Computed values

r²SCAN on HSE06 geometries gives a vacancy of C in 3C-SiC (F-43m) (3C polytype, charge +1, spin 1/2, about Cs symmetry, nucleus: Si with 4 C at 1.88 to 1.89 Å, 3.03 Å from the atom with the most spin, mean of 4 alike) a net unpaired spin inside the atomic Voronoi polyhedron of 0.009 electrons.
r²SCAN + dilute-defect thermodynamics with r²SCAN vibrations predicts that a vacancy on the Ti sublattice (VTi) in Ti5Si3 (titanium silicide) (P63/mcm, no. 193) (site of multiplicity 4 and symmetry 3.2) (remark: this method missed its lab check on diffusion in compounds; uses lower magnetic states in which it wasn't relaxed) has a log10 c_eq (per lattice site) at 400 °C, stoichiometric composition of -19.0, a log10 c_eq (per lattice site) at 400 °C, Si-rich by 0.2 at.% of -13.5 and a log10 c_eq (per lattice site) at 400 °C, Ti-rich by 0.2 at.% of -22.5.